Task: estimate the r2SCAN meta-GGA result for the (0001) surface of Cr5Si3B (space group P63/mcm) (ending in CrB (out of Cr2B) over Cr3Si3).
Answer: workfunction 3.82 eV

Task: estimate the r²SCAN+rVV10 with HSE06 band edges result for a Ti vacancy in alpha-TiNI (Δμ from equilibrium with the host's decomposition products) (remark: further charges may be stable).
Answer: formation energy in the +2 charge state with the Fermi level at the valence band maximum 3.90 eV, formation energy in the -2 charge state with the Fermi level at the valence band maximum 4.26 eV, formation energy in the -3 charge state with the Fermi level at the valence band maximum 4.38 eV and formation energy in the -4 charge state with the Fermi level at the valence band maximum 5.56 eV

Q: What does r²SCAN with HSE06 band edges give for Ba vacancy in BaDy2PdO5 (space group P4/mbm) (remark: further charges may be stable)?
A: The unpaired electron number in the q = -1 state is 1 and the unpaired electron number in the q = -2 state is 0.00.

Q: What does r2SCAN meta-GGA give for orthorhombic BaGe(001) surface (space group Cmcm) (BaGe termination above BaGe)?
A: The workfunction is 2.43 eV.

Q: What does r2SCAN meta-GGA give for the (11-20) surface of CsAuF6 (space group R-3) (ending in F over F and F)?
A: The E<sub>surf</sub> is 0.10 J/m^2.

Task: estimate the r2SCAN meta-GGA result for the (100) surface of TmRh3B (space group Pm-3m) (ending in TmRh over Rh2B and, on the other side, ending in Rh2B over TmRh).
Answer: mean surface energy γ 2.25 J/m^2 and mean direction-averaged surface stress (tensile positive) 1.6 N/m

Task: estimate the r²SCAN with HSE06 band edges result for a H interstitial defect in orthorhombic WY<sub>2</sub>O<sub>6</sub> (space group P2<sub>1</sub>2<sub>1</sub>2<sub>1</sub>).
Answer: 0–0 transition energy for hole capture starting from charge state 0 4.10 eV, reorganization energy for hole capture by the q = 0 defect 0.95 eV, average phonon energy for hole capture in charge state 0 80 meV, S (Huang–Rhys, lower bound) for h⁺ capture at q = 0 11.8, ΔE<sub>b</sub> (classical, nonradiative hole capture, q = 0) 2.61 eV and PL band maximum ħω_max for radiative capture of a VBM hole in charge state 0 3.15 eV

Task: estimate the r2SCAN meta-GGA result for double perovskite RuYSr<sub>2</sub>O<sub>6</sub>(010) surface (O termination above O and Sr).
Answer: E<sub>surf</sub> 1.32 J/m^2

Task: estimate the r²SCAN+rVV10 result for monoclinic C<sub>9</sub>H<sub>4</sub>FeN<sub>2</sub>O<sub>4</sub>(10-2) surface (space group P2<sub>1</sub>/c) (OH termination above H).
Answer: E<sub>cleav</sub> 28.8 meV Å⁻² and tensile surface stress τ averaged over in-plane directions 0.1 N/m

Task: estimate the HSE06 hybrid DFT result for the (001) surface of AgCuInGaTe4 (space group I-4) (ending in half a plane of Te over CuIn, from the bulk band edges).
Answer: VBM depth below vacuum 4.77 eV

Task: estimate the r²SCAN+rVV10 with HSE06 band edges result for Se-site N in hexagonal CuLa<sub>3</sub>SiSe<sub>7</sub> (space group P6<sub>3</sub>) (6c site at fractional coordinates (0.11, 0.58, 0.73), growth optimized for forming this defect) (remark: further charges may be stable).
Answer: formation energy in the +1 charge state with the Fermi level at the valence band maximum 3.00 eV, formation energy in the 0 charge state with the Fermi level at the valence band maximum 2.93 eV and formation energy in the -1 charge state with the Fermi level at the valence band maximum 3.43 eV

Task: estimate the r²SCAN+U result for rhombohedral NiMgO<sub>3</sub>(01-12) surface (space group R-3) (O termination above O and Mg).
Answer: surface relaxation Δz of the outer O atoms (relative to the slab center, outward positive) -0.08 angstrom

Task: estimate the r2SCAN meta-GGA result for the (11-21) surface of TiNiGa (space group P-62m) (ending in 2 Ni over 2 Ti).
Answer: workfunction 4.23 eV

Q: What does r²SCAN with HSE06 band edges give for O-site F in hexagonal ZnCaOS (space group P6<sub>3</sub>mc)?
A: The unpaired electron number in the q = +1 state is 0.00, the unpaired electron number in the q = 0 state is 1 and the unpaired electron number in the q = -1 state is 0.00.

Q: What does HSE06 hybrid DFT give for Hf-site La in monoclinic ZrHfO<sub>4</sub> (space group Pc) (modeled as an ordered alloy) (remark: the host may rearrange around La_Hf(+2); another spin is within 0.1 eV)?
A: The spin magnetic moment in the +2 charge state is 3 Bohr magnetons.

Q: What does r²SCAN with HSE06 band edges give for S-site Cl in HP2-SiS<sub>2</sub> (Wyckoff 4e, fractional coordinates (0.41, 0.14, 0.58), defect formation energy minimized over allowed chemical potentials)?
A: The formation energy in the +1 charge state with the Fermi level at the valence band maximum is -0.69 eV, the formation energy in the 0 charge state with the Fermi level at the valence band maximum is 1.82 eV and the formation energy in the -1 charge state with the Fermi level at the valence band maximum is 4.76 eV.